First-principles data

Si(100)-(2×1), with one NH2 and one H on each dimer, and every NH2 on the same side of the row, band of the Si-N stretch of NH2 bonded to Si (mixed with the motion of the slab's own bonds; 2 modes per cell) at the reacting site before the step N-H* + HfCl4 → N-HfCl3* + HCl, 1.2 nm² cell; DFT-PBEsol (remark: not checked against measurements); integrated IR absorption intensity per cell, polarised along the surface normal 20 km/mol
amorphous SiO2 surface model (OH coverage = 4.1 nm⁻²), band of the bend of OH bonded to Si (mixed with the motion of the slab's own bonds; antisymmetric Si-O stretch of OH bonded to Si; the 2nd highest in wavenumber of 4 such; 2 modes per cell), cell area 1.5 nm²; rev-vdW-DF2 (remark: not checked against measurements; one small patch, and a learned potential made the glass); integrated IR absorption intensity per cell, polarised along the surface normal 0.2 km/mol
(0001) surface of β-Si3N4 bearing 6.0 NH2 and 6.0 NH per square nanometer, band of the antisymmetric N-H stretch of weakly hydrogen-bonded NH2 bonded to Si (one mode per cell) at the reacting site after the step N-MoCl4* + NH3 → N-MoCl3(NH2)* + HCl (earlier: MoCl5 binds at N-H and loses Cl as HCl; one surface proton had also moved), cell area 1.5 nm²; rev-vdW-DF2 (remark: not checked against measurements; the product may have lower forms); integrated IR absorption intensity per cell, polarised along the surface normal 5.8 km/mol
hydroxylated m-HfO2(-111) (2.3 terminal OH and 2.3 μ-OH per nm²), band of the Hf-O stretch of OH bonded to Hf (mixed with the torsion of OH bonded to Hf; one mode per cell) at the reacting site before the step O-H* + SiMe2(NMe2)2 → O-SiMe2(NMe2)* + HNMe2, cell area 1.3 nm²; DFT-PBEsol (remark: not checked against measurements; rough, from few k-points); absolute IR intensity A per cell (E ∥ surface, both directions summed) 26 km/mol
NH2/H-terminated AlN(10-10) (one NH2 on each surface Al, one H on each surface N), band of the scissor of NH2 bonded to Al and Hf (mixed with the scissor of NH2 bonded to Al; one mode per cell) at the reacting site after the step N-H* + HfCl4 → N-HfCl3* + HCl, cell area 0.9 nm²; DFT-PBEsol (remark: not checked against measurements; the product may have lower forms); integrated IR absorption intensity per cell, polarised along the surface normal 4.8 km/mol